Computed values

compound, system, functional, remark, result
"Si₀.₅Ge₀.₅(100) whose mixed Si-Ge dimers bear OH on Si and H on Ge, on alternating sides of the row", "reaction O-[C3H9Si]* + Ru(EtCp)2 → O-Ru(EtCp)* + [C3H9Si]EtCp (Ru(EtCp)2 = bis(ethylcyclopentadienyl)ruthenium) at a full inhibitor layer of (dimethylamino)trimethylsilane (bound by SiMe3(NMe2) + H* → SiC3H9* + C2H7N; 3.3 per nm²), supercell area of 1.22 nm²", ωB97M-V//r2SCAN+rVV10, "not checked against measurements; from a constrained structure, not a true saddle; one random arrangement of the alloy", transition-state energy (relative to the separated reactants) 6.23 eV; activation barrier (from the adsorbed state) 6.88 eV
clean Cu(111) surface, "reaction AlHMe2 → AlHMe* + Me* (AlHMe2 = hydridodimethylaluminium) at a full inhibitor layer of aniline (bound by aniline → C6H6N* + ½ H2; 5.4 per nm²), supercell area of 1.48 nm²", optB88-vdW//r2SCAN+rVV10, "not checked against measurements; an inhibitor lifts off the surface, over an unknown barrier; from a constrained structure, not a true saddle; includes a rearrangement of the surface; other bonds change too; the inhibitors move aside, over an unknown barrier; the top may be a constrained point on the way into the layer", "transition-state energy (relative to the separated reactants) 0.28 eV; shift of the transition-state energy by the inhibitor (inhibited less uninhibited surface, each at its best site) 1.03 eV"
clean Ru(0001) surface, "reaction HfCl4 → HfCl4* (between the inhibitors) at a full inhibitor layer of (dimethylamino)dimethyl(octyl)silane (bound by SiMe2(nOct)(NMe2) → SiC12H28N* + ½ H2; 1.9 per nm²), supercell area of 1.57 nm²", optB88-vdW//r2SCAN+rVV10, "not checked against measurements; the inhibitors move aside, over an unknown barrier; the top may be a constrained point on the way into the layer", transition-state energy (relative to the separated reactants) -1.00 eV; activation barrier (from the adsorbed state) -0.08 eV
amorphous SiO2 with 4.1 OH per nm², "reaction [C7H5O2]* + MoCl5 → Cl* + [C7H5O2]MoCl4 at a full inhibitor layer of benzoic acid (bound by PhCOOH + OH* → C7H5O2* + H2O; 3.4 per nm²), 1.45 nm² cell", rev-vdW-DF2//r2SCAN+rVV10, not checked against measurements; one patch of a glass that a learned potential made; the slab has a lower form, transition-state energy (relative to the separated reactants) 1.55 eV; activation barrier (from the adsorbed state) 2.19 eV; reaction energy (from the separated reactants to the adsorbed products) -0.99 eV; reaction energy (from the separated reactants to the separated products) -0.14 eV
clean Co(0001) surface, "reaction [C3H9O3Si]* + Ru(tmm)(CO)3 → [C3H9O3Si]Ru(tmm)(CO)2* + CO (Ru(tmm)(CO)3 = tricarbonyl(trimethylenemethane)ruthenium) at a full inhibitor layer of trimethoxy(propyl)silane (bound by Si(nPr)(OMe)3 → SiC6H15O3* + ½ H2; 1.4 per nm²), supercell area of 1.47 nm²", optB88-vdW//r2SCAN+rVV10, "not checked against measurements; from a constrained structure, not a true saddle; the true top may be higher", transition-state energy (relative to the separated reactants) 1.77 eV; activation barrier (from the adsorbed state) 2.44 eV
a-HfO₂ with a surface OH coverage of 6.7 per nm², "reaction [C8H11O2Si]* + HfCp(NMe2)3 → NMe2* + [C8H11O2Si]Hf(C5H5)(NMe2)2* (HfCp(NMe2)3 = (cyclopentadienyl)tris(dimethylamido)hafnium) at a full inhibitor layer of trimethoxy(phenyl)silane (bound by SiPh(OMe)3 + H* → SiC8H11O2* + CH4O; 2.5 per nm²), supercell area of 1.19 nm²", optB88-vdW//r2SCAN+rVV10, "not checked against measurements; from a constrained structure, not a true saddle; one patch of a glass that a learned potential made", transition-state energy (relative to the separated reactants) 3.05 eV; activation barrier (from the adsorbed state) 4.12 eV
hydroxylated h-La₂O₃(0001) with 10.0 OH nm⁻², "reaction MoCl5 → MoCl4* + Cl* at a full inhibitor layer of aniline (bound by aniline + OH* → C6H6N* + H2O; 3.3 per nm²), supercell area of 1.20 nm²", optB88-vdW//r2SCAN+rVV10, "not checked against measurements; a higher saddle may lie on the way; an unconfirmed saddle; other bonds change too; the inhibitors move aside, over an unknown barrier; the slab has a lower form; the surface has many forms, and lower ones may exist", "transition-state energy (relative to the separated reactants) -0.28 eV; shift of the transition-state energy by the inhibitor (inhibited less uninhibited surface, each at its best site) 3.61 eV"
bare Ir(111), "reaction MoCl5 → MoCl4* + Cl* at a full inhibitor layer of aniline (bound by aniline → aniline*; 1.3 per nm²), less one molecule per cell,, 1.59 nm² cell", optB88-vdW//r2SCAN+rVV10, not checked against measurements, "transition-state energy (relative to the separated reactants) -3.28 eV; activation barrier (from the adsorbed state) 0.33 eV; shift of the transition-state energy by the inhibitor (inhibited less uninhibited surface, each at its best site) -0.10 eV; reaction energy (from the separated reactants to the adsorbed products) -3.63 eV"